Fm-3m PbSe(111) on Pnma SrH2(001) by r²SCAN+rVV10 with HSE06 band edges -> barrier height for holes going from PbSe to SrH2 1.88 eV
amorphous HfO2/CoSi interface by DFT (r2SCAN) (remark: a learned potential made the glass) -> work function Φ of the detached electrode 4.564 eV, unrelaxed interfacial separation energy per unit area 1.492 J m-2
cubic TmMg(110)/CsCl-type TbMg(110) interface by r²SCAN+rVV10 -> W_sep 2.29 J m-2, minimum interfacial distance 3.25 Å, CPD 0.11 eV
Os(0001)/ZnGa2O4(001) by r²SCAN+rVV10 -> interface distance d_int 1.94 Å
Pm-3m PdCu3(100) on Pnma SrHfO3(010) by r²SCAN+rVV10 (remark: this method failed a lab check: work of separation) -> W_sep 1.45 J m-2
P-4m2 AlInAs2(100) [zincblende (110)] on F-43m InAs(110) by hybrid DFT (HSE06) (remark: not checked against measurements) -> barrier height for holes going from AlInAs2 to InAs -0.22 eV, barrier height for electrons going from InAs to AlInAs2 0.90 eV
AlN(0001) with an Y3Ge5 overlayer by r²SCAN with HSE06 band edges (remark: this method failed its lab check) -> n-type Schottky barrier height 1.97 eV, p-type Schottky barrier height 3.64 eV
rhombohedral AlF3(01-12)/orthorhombic Ca2Ge(001) interface by r²SCAN+rVV10 -> W_sep 0.81 J m-2, minimum interfacial distance 2.23 Å, interface dipole barrier 2.76 eV
hexagonal AlB2(10-11)/tetragonal AgLaOS(102) Schottky contact by r²SCAN+rVV10 with HSE06 band edges (remark: this method failed a lab check: a barrier's change between two metals on one substrate) -> n-type Schottky barrier height 0.41 eV, p-type Schottky barrier height 1.98 eV
amorphous Al0.6Si0.4O1.7 on GaAs by DFT (r2SCAN) (remark: a learned potential made the glass; this method failed its lab check) -> insulator mass density ρ 2.423 g cm⁻³, ε_∞ of the gate dielectric 2.313
Rh(001)/LiCl(110) by r²SCAN+rVV10 (remark: this method failed a lab check: a work of adhesion's change between two substrates) -> W_sep 0.84 J m-2, adhesion work (no more than twice the surface energy of the metal) 0.84 J m-2, wetting angle θ 137 °
tetragonal AlInAs2(001) [zincblende (100)]/γ-Li3PO4(101) by r²SCAN+rVV10 with HSE06 band edges -> barrier height for holes going from AlInAs2 to Li3PO4 3.94 eV, barrier height for electrons going from Li3PO4 to AlInAs2 -2.63 eV
amorphous Al2O3/crystalline Zr interface by r²SCAN with HSE06 band edges (remark: a learned potential made the glass; doubtful) -> p-type Schottky barrier height 4.629 eV
PdH on ZnO(0001) by DFT (r2SCAN) -> interfacial energy γ 0.62 J m-2
P63/mmc WS2(0001) on R-3 ZnTiO3(0001) by r²SCAN+rVV10 with HSE06 band edges -> barrier height for holes going from WS2 to ZnTiO3 1.18 eV, barrier height for electrons going from ZnTiO3 to WS2 -2.08 eV
cubic MgS(100)/orthorhombic P2O5(100) interface by r²SCAN+rVV10 -> W_sep 0.26 J m-2, minimum interfacial distance 2.12 Å, interface dipole barrier 0.61 eV
amorphous Al2O3/largely disordered RuTl interface, with 4.5 O/nm² at the interface by DFT (r2SCAN) (remark: a learned potential made the glass; this method failed its lab check) -> effective work function 4.822 eV
amorphous SiO2/Ir3Be interface by r²SCAN with HSE06 band edges (remark: a learned potential made the glass; doubtful) -> p-type Schottky barrier height 4.637 eV
tetragonal Ba3SiO5(112)/cubic NbRuSb(110) by r²SCAN+rVV10 with HSE06 band edges -> barrier height for holes going from Ba3SiO5 to NbRuSb -2.59 eV, barrier height for electrons going from NbRuSb to Ba3SiO5 1.36 eV
Al(001)/LiCl(001) by r²SCAN+rVV10 with HSE06 band edges -> n-type Schottky barrier height 4.11 eV
AlP(001) with a NbSi2 overlayer by DFT (r2SCAN) -> interfacial energy γ 1.50 J m-2
Nb3Ir on 4H-SiC(000-1) by r²SCAN with HSE06 band edges (remark: this method failed its lab check) -> n-type Schottky barrier height 1.40 eV, p-type Schottky barrier height 1.74 eV
Si(100) with a Lu3Si5 overlayer, with segregated Ir by r²SCAN with HSE06 band edges (remark: this method failed its lab check) -> n-type Schottky barrier height 0.04 eV, p-type Schottky barrier height 1.08 eV
rhombohedral NiS(02-21)/cubic K2SnCl6(110) interface by r²SCAN+rVV10 -> minimum interfacial distance 2.36 Å, interface dipole barrier 0.52 eV